Computed values

crystal, system, functional, remark, result
gaseous MoOCl, 10 Pa in 100 Pa of N2, unimolecular rate theory on ωB97M(2)//PBE0-D3(BJ), the same calculation in ωB97M-V missed its lab check on main-group rates, log10 of an upper bound on the total one-step unimolecular decomposition rate in s⁻¹ at 100 °C -55.3; log10 of an upper bound on the total one-step unimolecular decomposition rate in s⁻¹ at 200 °C -41.6; log10 of an upper bound on the total one-step unimolecular decomposition rate in s⁻¹ at 300 °C -32.7; log10 of an upper bound on the total one-step unimolecular decomposition rate in s⁻¹ at 400 °C -26.4
gaseous WO2I2, 10 Pa in 100 Pa of N2, unimolecular rate theory on ωB97M-V//PBE0-D3(BJ), this method missed its lab check on main-group rates, "log10 of an upper bound on the total one-step unimolecular decomposition rate in s⁻¹ at 100 °C -24.2; log10 of an upper bound on the total one-step unimolecular decomposition rate in s⁻¹ at 200 °C -16.1; log10 of an upper bound on the total one-step unimolecular decomposition rate in s⁻¹ at 300 °C -11.0; log10 of an upper bound on the total one-step unimolecular decomposition rate in s⁻¹ at 400 °C -7.5; T(k_tot,upper = 0.01 s⁻¹) for one-step unimolecular decomposition 670 °C"
gaseous Si(CH3)3(OC(CF3)(CHC(CF3)(O))), 10 Pa in 100 Pa of N2, unimolecular rate theory on r2SCAN-D4//PBE0-D3(BJ), the same calculation in ωB97M-V missed its lab check on main-group rates; faster routes may be missing, "log10 of an upper bound on the total one-step unimolecular decomposition rate in s⁻¹ at 100 °C 0.5; log10 of an upper bound on the total one-step unimolecular decomposition rate in s⁻¹ at 200 °C 4.1; log10 of an upper bound on the total one-step unimolecular decomposition rate in s⁻¹ at 300 °C 6.2; log10 of an upper bound on the total one-step unimolecular decomposition rate in s⁻¹ at 400 °C 6.8; T(k_tot,upper = 0.01 s⁻¹) for one-step unimolecular decomposition 50 °C"
gaseous CoI2, 10 Pa in 100 Pa of N2, unimolecular rate theory on ωB97M-V//PBE0-D3(BJ), "this method missed its lab check on main-group rates; unsure, as CCSD(T) disagrees; spin-orbit coupling is treated only roughly", log10 of an upper bound on the total one-step unimolecular decomposition rate in s⁻¹ at 100 °C -25.2; log10 of an upper bound on the total one-step unimolecular decomposition rate in s⁻¹ at 200 °C -17.7; log10 of an upper bound on the total one-step unimolecular decomposition rate in s⁻¹ at 300 °C -12.9; log10 of an upper bound on the total one-step unimolecular decomposition rate in s⁻¹ at 400 °C -9.5
gaseous CoO, 10 Pa in 100 Pa of N2, unimolecular rate theory on ωB97M(2)//PBE0-D3(BJ), the same calculation in ωB97M-V missed its lab check on main-group rates, log10 of an upper bound on the total one-step unimolecular decomposition rate in s⁻¹ at 100 °C -50.8; log10 of an upper bound on the total one-step unimolecular decomposition rate in s⁻¹ at 200 °C -38.7; log10 of an upper bound on the total one-step unimolecular decomposition rate in s⁻¹ at 300 °C -30.8; log10 of an upper bound on the total one-step unimolecular decomposition rate in s⁻¹ at 400 °C -25.2
gaseous Ir(acac)(cod), "10 Pa in 100 Pa of N2, acac: acetylacetonate, cod: 1,5-cyclooctadiene", unimolecular rate theory on PBE0-D3(BJ), the same calculation in ωB97M-V missed its lab check on main-group rates; faster routes may be missing, "log10 of an upper bound on the total one-step unimolecular decomposition rate in s⁻¹ at 100 °C -22.7; log10 of an upper bound on the total one-step unimolecular decomposition rate in s⁻¹ at 200 °C -13.3; log10 of an upper bound on the total one-step unimolecular decomposition rate in s⁻¹ at 300 °C -7.1; log10 of an upper bound on the total one-step unimolecular decomposition rate in s⁻¹ at 400 °C -2.8; T(k_tot,upper = 0.01 s⁻¹) for one-step unimolecular decomposition 425 °C"
gaseous cyclo[CH(SiI3)CHCHCHCH], 10 Pa in 100 Pa of N2, unimolecular rate theory on r2SCAN-D4//PBE0-D3(BJ), the same calculation in ωB97M-V missed its lab check on main-group rates; faster routes may be missing, "log10 of an upper bound on the total one-step unimolecular decomposition rate in s⁻¹ at 100 °C -14.5; log10 of an upper bound on the total one-step unimolecular decomposition rate in s⁻¹ at 200 °C -7.1; log10 of an upper bound on the total one-step unimolecular decomposition rate in s⁻¹ at 300 °C -2.4; log10 of an upper bound on the total one-step unimolecular decomposition rate in s⁻¹ at 400 °C 0.9; T(k_tot,upper = 0.01 s⁻¹) for one-step unimolecular decomposition 310 °C"
gaseous Ru(C6H6)(tmm), "10 Pa in 100 Pa of N2, tmm: trimethylenemethane", unimolecular rate theory on CCSD(T)//PBE0-D3(BJ), the same calculation in ωB97M-V missed its lab check on main-group rates, "log10 of an upper bound on the total one-step unimolecular decomposition rate in s⁻¹ at 100 °C -25.4; log10 of an upper bound on the total one-step unimolecular decomposition rate in s⁻¹ at 200 °C -16.1; log10 of an upper bound on the total one-step unimolecular decomposition rate in s⁻¹ at 300 °C -10.0; log10 of an upper bound on the total one-step unimolecular decomposition rate in s⁻¹ at 400 °C -5.8; T(k_tot,upper = 0.01 s⁻¹) for one-step unimolecular decomposition 525 °C"
gaseous SiBr3N(CH3)2, 10 Pa in 100 Pa of N2, unimolecular rate theory on PBE0-D3(BJ), the same calculation in ωB97M-V missed its lab check on main-group rates, "log10 of an upper bound on the total one-step unimolecular decomposition rate in s⁻¹ at 100 °C -28.9; log10 of an upper bound on the total one-step unimolecular decomposition rate in s⁻¹ at 200 °C -19.2; log10 of an upper bound on the total one-step unimolecular decomposition rate in s⁻¹ at 300 °C -12.4; log10 of an upper bound on the total one-step unimolecular decomposition rate in s⁻¹ at 400 °C -7.7; T(k_tot,upper = 0.01 s⁻¹) for one-step unimolecular decomposition 580 °C"
gaseous Rh(hfac)(CO)2, "10 Pa in 100 Pa of N2, hfac: hexafluoroacetylacetonate", unimolecular rate theory on ωB97M(2)//PBE0-D3(BJ), the same calculation in ωB97M-V missed its lab check on main-group rates, "log10 of an upper bound on the total one-step unimolecular decomposition rate in s⁻¹ at 100 °C -13.1; log10 of an upper bound on the total one-step unimolecular decomposition rate in s⁻¹ at 200 °C -6.4; log10 of an upper bound on the total one-step unimolecular decomposition rate in s⁻¹ at 300 °C -2.1; log10 of an upper bound on the total one-step unimolecular decomposition rate in s⁻¹ at 400 °C 1.0; T(k_tot,upper = 0.01 s⁻¹) for one-step unimolecular decomposition 300 °C"
gaseous CH3NHCCH, 10 Pa in 100 Pa of N2, unimolecular rate theory on PBE0-D3(BJ), the same calculation in ωB97M-V missed its lab check on main-group rates; faster routes may be missing, "log10 of an upper bound on the total one-step unimolecular decomposition rate in s⁻¹ at 100 °C -19.6; log10 of an upper bound on the total one-step unimolecular decomposition rate in s⁻¹ at 200 °C -11.9; log10 of an upper bound on the total one-step unimolecular decomposition rate in s⁻¹ at 300 °C -7.1; log10 of an upper bound on the total one-step unimolecular decomposition rate in s⁻¹ at 400 °C -3.9; T(k_tot,upper = 0.01 s⁻¹) for one-step unimolecular decomposition 480 °C"
gaseous cyclo[C(CH(CH3)2)CH2CH2CH(CH3)CH2CH], 10 Pa in 100 Pa of N2, unimolecular rate theory on r2SCAN-D4//PBE0-D3(BJ), the same calculation in ωB97M-V missed its lab check on main-group rates; faster routes may be missing, "log10 of an upper bound on the total one-step unimolecular decomposition rate in s⁻¹ at 100 °C -18.0; log10 of an upper bound on the total one-step unimolecular decomposition rate in s⁻¹ at 200 °C -10.1; log10 of an upper bound on the total one-step unimolecular decomposition rate in s⁻¹ at 300 °C -4.9; log10 of an upper bound on the total one-step unimolecular decomposition rate in s⁻¹ at 400 °C -1.3; T(k_tot,upper = 0.01 s⁻¹) for one-step unimolecular decomposition 380 °C"